Simulation summary

ωB97X-D3(BJ) predicts that MoOF4 + Si2Cl6 → MoO(SiCl3)F3 + SiCl3F (silylation, gas phase) has a length of the newly formed Mo–Si bond in the first product of 2.54 Å, a first-product Mayer bond order for the newly created Mo–Si bond of 0.88, a partial atomic charge (Hirshfeld) on Mo in product 1 of 0.92 e, a r(Si–F) for the bond formed in the second product of 1.58 Å, a Mayer bond order between the newly bonded Si and F atoms in the second product of 1.18 and a Hirshfeld charge on Si in the second product of 0.42 e. RPBE//rev-vdW-DF2 gives the reaction SiH3Cl* → SiH3* + Cl* on Ni/Si-terminated NiSi(111) precovered with 1.9 dmap per nm² (1.54 nm² cell, dmap: 1-dimethylamino-2-propoxide) (remark: the layer has a lower arrangement that the search missed; the barrier may be too low, as DFT didn't follow the whole path; the reactant is unbound in this method, so this means little) an ETS − EIS, with the adsorbed reactant as initial state of 0.23 eV. HSE06 on r2SCAN geometries gives an O atom (bonded to 2 In and 2 Zn; to 1 In and 3 Zn without the defect; 2.72 Å from the defect) at an O vacancy with one H 3.9 Å away (charge -1; as H on metal; the missing O was bonded to 1 In and 3 Zn; the metals nearest to the vacant site are In at 1.7 Å, Zn at 1.8 Å, In at 2.4 Å, In at 2.5 Å and Zn at 3.2 Å) in amorphous In-Zn-O with In:Zn = 1:2 (remark: such values missed their lab check; a learned potential made the glass; it may ionize in a larger cell; metals trap two of the electrons, and in HSE06 such forms are almost never as stable as charge +1; includes a lasting rearrangement of the glass; the sign means little, as η is near 1) a ¹⁷O quadrupolar coupling constant C_Q of 2.23 MHz. PBEsol predicts that the band of the Mo-O stretch of O bonded to Ge and Mo (one mode per cell) at the reacting site before the step MoO2Cl* → MoO2* + Cl* (earlier: MoO2Cl2 dissociates at its bond to Cl) on pristine Ge(100) in the p(2×2) asymmetric-dimer structure (cell area 1.3 nm²) has a ⟨d⟩ of the stretching bonds of 1.834 Å. r2SCAN with semicore states predicts that a Ga atom (bonded to 4 O at 1.84 to 1.87 Å) (the higher in coupling of 2 such) in amorphous Ga-Zn-O with Ga:Zn = 1:1 (pristine structure from quench run 7) (remark: such values missed their lab check; a learned potential made the glass) has a ⁷¹Ga C_Q of 17.7 MHz. r2SCAN+rVV10 predicts that an isolated slab with 8 metal-atom layers built from bulk ferroelectric Pca21 HfO2 in the (011) orientation (polar axis along c, 4 H2O adsorbed on each surface and 1 H⁺ transferred from the positive to the negative surface per 37 Å² cell) (remark: not checked against measurements) has a relaxation of the metal-layer spacing d_7,8 compared with the bulk crystal (first layer on the positive side of the polarization) of -4.1 %. RPBE predicts that Rh impurity at the bcc-Mo Σ19(116)[1-10] STGB (A = 0.61 nm² per solute) (remark: the same calculation in r2SCAN missed its lab check) has a minimum segregation energy over all sites, relative to a substitutional site in bulk Mo (negative if bound) of -1.52 eV. harmonic transition-state theory on rev-vdW-DF2 gives RhCl(CO)2* → Rh(CO)2* + Cl* on Rh(211) precovered with 10.3 B/nm² (surface cell area 1.07 nm²) (remark: this method missed its lab check on clean surfaces' barriers; may be too fast, as any rise to the separated fragments isn't counted) a log10 of the reaction probability per incident gas molecule at 300 °C of 0.0. rev-vdW-DF2 predicts that CHC(O)CCHCO adsorbed on Ir(100) (remark: this method missed its lab check) has an E_f [CH4(g)/H2O(g)/H2(g) reference] of 5.23 eV. r2SCAN predicts that an O atom (bonded to 1 In and 2 Ga; 3.39 Å from the defect) at interstitial H (charge -1; as a hydroxyl; nearest metals Ga at 2.4 Å, Ga at 2.6 Å, Ga at 2.7 Å, Ga at 2.7 Å and Ga at 2.8 Å) in amorphous In-Ga-O with In:Ga = 1:5 (remark: not checked against measurements; a learned potential made the glass; metals trap two of the electrons, and in HSE06 such forms are almost never as stable as charge +1; without the cell's charged background, about 0.2 eV higher per unit of positive charge; with the core hole its sign may differ) has an initial-state oxygen 1s core-electron binding energy minus its mean value in the film without defects of -0.21 eV and an initial-state ΔBE(O 1s) vs. the same atom without the defect of -0.01 eV. r2SCAN gives an O atom (bonded to 4 Zn; 3.12 Å from the defect) at an O vacancy holding two H (charge 0; as two H on metals; the missing O was bonded to 4 Zn; nearest metals Zn at 2.0 Å, Zn at 2.1 Å, Zn at 2.4 Å, Zn at 2.8 Å and Zn at 2.9 Å) in amorphous Ga-Zn-O with Ga:Zn = 1:5 (remark: not checked against measurements; a learned potential made the glass; includes a lasting rearrangement of the glass; with the core hole its sign may differ) an initial-state oxygen 1s core-electron binding energy minus its mean value in the film without defects of 0.51 eV and an initial-state ΔBE(O 1s) vs. the same atom without the defect of -0.03 eV. transition-state theory with Eckart tunneling on r2SCAN-D4//ωB97X-D3(BJ) predicts that the reaction Ta(N(CH3)2)5(g) + Si2H6(g) → Ta(N(CH3)2)4(SiH3)(g) + SiH3N(CH3)2(g) (remark: not checked against measurements) has a log₁₀[k∞(100 °C)/(cm³ molec⁻¹ s⁻¹)] of -32.2, a log₁₀[k∞(200 °C)/(cm³ molec⁻¹ s⁻¹)] of -29.0, a log₁₀[k∞(300 °C)/(cm³ molec⁻¹ s⁻¹)] of -26.9 and a log₁₀[k∞(400 °C)/(cm³ molec⁻¹ s⁻¹)] of -25.4. r2SCAN gives orthorhombic MgZnO2 (Pmc2₁) doped with Hf at 3.12% of the Mg sites, i.e. 6.6×10²⁰ Hf per cm³ (ordered alloy, periodically repeated neutral dopants, lattice constants fixed at the undoped r2SCAN values) (remark: the same calculation in HSE06 missed its lab check) a SOC-induced change in the optical effective mass (undoped host, rigid-band approximation, same electron concentration) of 0.0 %. TASK predicts that a Ga dangling bond (backed by three As) with Ge in place of the Ga near the interface of Al2O3 on In0.5Ga0.5As(110) (0.8-Å depth in In0.5Ga0.5As relative to interface 2, where the lower (110) face of In0.5Ga0.5As meets Al2O3) (remark: one site in one model; shallow levels aren't counted) has an equilibrium charge state with EF = E_VBM of In0.5Ga0.5As of 1 e and a charge state with the lowest formation energy for EF at the CBM of In0.5Ga0.5As of 0.00 e. HISS predicts that a Ga vacancy near the interface of Al2O3 on the Ga-terminated surface of GaAs(001) (d = 0.8 Å from interface 1 on the GaAs side, upper GaAs (001) face with cation termination contacting Al2O3, 2×As + 2×O coordination) (remark: one site in one model; the same calculation in HSE06 missed its lab check) has a U_eff (q = -1) of 1.18 eV and a U_eff (q = -2) of 0.21 eV. HSE06 predicts that Al on C's site next to N on C's site in C [Fd-3m] (charge -1, spin 1/2, about Cs symmetry, nucleus: C with 4 C at 1.53 to 1.55 Å, 2.35 Å from the atom with the most spin, mean of 2 alike) has an isotropic ¹³C hyperfine coupling constant of 40.0 MHz, an anisotropic ¹³C HFC A_aniso (A∥ = A_iso + 2A_aniso) of 3.00 MHz, a net unpaired spin inside the atomic Voronoi polyhedron of 0.030 electrons, a s contribution to the site's PAW-sphere spin magnetisation of 0.006 electrons and a p-projected spin magnetization within the atom's PAW sphere of 0.014 electrons. HSE06-D3(BJ)//r2SCAN+rVV10 gives a neutral As atom on Si's site in clean Si(001)-2×1, strained by +1.5% in its plane (2.44 nm² cell) (remark: a carrier lies partly on the slab's underside; its electronic state is in doubt; its k-points omit Γ, so the gap may be too wide; the reference's carrier lies at the surface, so it depends on that one's depth) a theoretical electronic gap of the thin slab, surface states included, with As in the second layer of 0.35 eV, a slab HOMO w.r.t. the vacuum level, As in the second atomic plane of -5.01 eV, a LUMO of the slab with As in the second atomic layer vs. vacuum of -4.66 eV, a theoretical gap of the thin slab with its surface states (with As in the third atomic layer (between the dimer rows)) of 0.13 eV, a highest occupied level of the slab (with As in the third atomic layer (between the dimer rows), relative to vacuum) of -4.86 eV and a lowest unoccupied level of the slab (with As in the third atomic layer (between the dimer rows), relative to vacuum) of -4.73 eV. r2SCAN with semicore states gives an In atom (bonded to 6 O at 2.09 to 2.34 Å) in a-InGaZnO (In:Ga:Zn = 3:1:1) (pristine structure from quench run 7) (remark: such values missed their lab check, which had only other elements; a learned potential made the glass) an indium-115 quadrupolar coupling C_Q of -178 MHz. LAK with a full core hole on r2SCAN geometries gives an O atom (neighbours Zn at 1.93 Å (which has 5 O), In at 2.13 Å (5 O), In at 2.23 Å (6 O), In at 2.61 Å (6 O)) in a-InGaZnO (In:Ga:Zn = 2:2:1) (undefected host, quenched structure no. 8, broadening width 1 eV, energies corrected to reproduce the experimental peak in ZnO) (remark: such values missed their lab check; a learned potential made the glass) a X-ray absorption onset E_onset at the O K edge (0.25 Mb criterion) of 531.18 eV, an E_centroid (O K-edge XAS, 528–548 eV) of 538.44 eV, an energy position of peak 1 of 5 in the O K-edge X-ray absorption near-edge structure of 532.5 eV, an O K-edge XAS peak position (peak 2 of 5) of 534.2 eV, an O K-edge photoabsorption peak location (no. 3 of 5) of 538.0 eV and an energy of the 4th of 5 peaks in the oxygen K-edge X-ray absorption spectrum of 543.2 eV. r2SCAN ΔSCF on r2SCAN+rVV10 geometries predicts that a Cl atom (bonded to Si) of intact adsorbed SiH2Cl2 on bare amorphous Al2O3 (coverage 0.90 per nm²) (remark: its lab check passed, but had no case like this; one small patch, and a learned potential made the glass; at best metastable, as a reacted form is lower) has a BE(Cl 2p3/2) relative to E_vac of the surface prior to adsorption (single-line experimental calibration) of 206.44 eV. r2SCAN predicts that an In atom (with a share of the trapped electrons; neighbours O at 2.10, 2.18, 2.29, 2.35 and 2.39 Å; nearest metal In at 2.79 Å; 2.73 Å from the defect) at interstitial H (charge -1; as a hydroxyl; nearest metals Ga at 2.3 Å, Ga at 2.6 Å, In at 2.6 Å, Ga at 2.7 Å and In at 2.7 Å) in amorphous In-Ga-O with In:Ga = 1:1 (remark: not checked against measurements; a learned potential made the glass; metals trap two of the electrons, and in HSE06 such forms are almost never as stable as charge +1; includes a lasting rearrangement of the glass; without the cell's charged background, about 0.2 eV higher per unit of positive charge; with the core hole its sign may differ) has an initial-state indium 1s core-electron binding energy minus its mean value in the film without defects of 0.26 eV and an initial-state ΔBE(In 1s) vs. the same atom without the defect of 0.33 eV. r2SCAN on HSE06 geometries predicts that a F-for-C substitution neighboring a vanadium-for-Si substitution in 4H-silicon carbide [P63mc] (4H polytype, charge +3, spin 1/2, on the quasi-cubic site of C and the quasi-cubic site of Si, about C1 symmetry, nucleus: Si with 4 C at 1.86 to 1.90 Å, 3.23 Å from the atom with the most spin) (remark: the isotropic part lacks core polarization) has an isotropic HFCC of ²⁹Si of -12.2 MHz and an anisotropic ²⁹Si hyperfine constant b (A∥ = a + 2b) of -0.80 MHz. r2SCAN predicts that interstitial C at the coincidence interface of Si-terminated CoSi2(111) with N-terminated wurtzite AlN(000-1) (lowest-energy site, one solute atom per 1.10 nm², 9:13 surface unit cell match, twist angle 13.9°, AlN strain 0.7% and 0.7%) (remark: an idealized interface, with no sites tried inside the AlN) has a Bader partial charge of the C impurity atom of -2.72 e. r2SCAN-D4//ωB97X-D3(BJ) gives the insertion channel of the gas-phase SiHCl + ZrCl4 reaction leading to Zr(SiHCl2)Cl3 (remark: the same calculation in ωB97M-V missed its lab check on transition metals' reaction enthalpies; the bond is only partly broken in the product) a H(products) − H(reactants) at 298 K of -105.8 kJ/mol. HSE06 on r2SCAN geometries gives Sn-doped BP (F-43m, 6.25% of B sites substituted, 2.7×10²¹ cm⁻³) (neutral dopants in a periodic supercell, undoped r2SCAN lattice parameters, without SOC) (remark: this method missed its lab check; the Fermi level is uncertain) a Fermi level position with respect to the valence band edge (EF − Ev) of 2.097 eV. r2SCAN gives interstitial Cr in silicon carbodiimide nitride [Aea2] a Bader charge of the Cr atom in charge state +3 of 1.68 e, a Bader charge of the Cr atom in charge state +2 of 1.40 e, a Bader charge of the Cr atom in charge state 0 of 1.37 e, a Bader charge of the Cr atom in charge state -1 of 1.36 e, a Bader charge of the Cr atom in charge state -2 of 1.36 e and a Bader charge of the Cr atom in charge state -3 of 1.31 e. LDA predicts that a bilayer of α-In2Se3-type In2S3, top layer fourfold side down and bottom layer fourfold side up, sliding from AcBbA BcCaB to AcBbA CaAbC stacking (ε_biaxial = +4%, registry given bottom first, anions in caps) (remark: the same calculation in r2SCAN+rVV10 missed its lab check) has a Frenkel–Kontorova width of a shear-type domain wall of 2.71 nm. rev-vdW-DF2//r2SCAN+rVV10 predicts that ZrCl4 adsorbed on (2×2)-reconstructed GaAs(100) ending in As-S pairs (0.78 intact molecules per nm²) (remark: not checked against measurements) has a ΔE_ads (negative means binding) of -0.82 eV. HSE06 on r2SCAN geometries gives Mo diffusion by exchange with a vacancy in niobium diboride [P6/mmm] (substituting for Nb, as a complex with a vacant Nb site) (remark: not checked against measurements; a hybrid on so coarse a k-mesh is unreliable in a metal; activation energies built on it missed their lab check) an in-plane migration barrier, (001) plane of 5.64 eV. LDA gives layered hexagonal (held flat) GaN with Li on 2.08% of the cation sites and Ti on 4.17% of the cation sites (stress-free, one quasi-random Ga45Ti2LiN48 cell) (remark: not checked against measurements) a relative energy (wurtzite phase = 0) of 412.0 meV per formula unit. HSE06 gives F on O's site next to Ti on Zr's site in monoclinic ZrO2 [P21/c] (charge 0, spin 1/2, on the O site with 3 Zr at a mean 2.09 Å, about C1 symmetry, nucleus: Zr with 7 O at 2.06 to 2.29 Å, 3.38 Å from the atom with the most spin) (remark: hardly checked against measurements for such a metal; the isotropic part is numerically unsure by about 3 MHz; the isotropic part lacks core polarization) a ⁹¹Zr principal hyperfine coupling constant of smallest magnitude of -4.15 MHz, an A(⁹¹Zr) principal value (middle in magnitude) of -4.71 MHz and a ⁹¹Zr principal hyperfine coupling constant of largest magnitude of -5.39 MHz. RPBE predicts that an In DB (neighbors: 2 As, 1 O) near the HfO2/InAs(001) interface (In-terminated InAs) (0.3 Å into the InAs from interface 1, the upper cation-terminated (001) face of InAs against HfO2, total charge 0, reaction: In• + H2 → In-H + H) (remark: one path at one site in one model; an end point may not be fully relaxed; not checked against measurements) has an energy of the separated products relative to the separated reactants of 2.30 eV.